DFT results

* Ti10VCr intermetallic in P-62m, #189, 1:1 superlattice: optB88-vdW net moment 0.24 μB/atom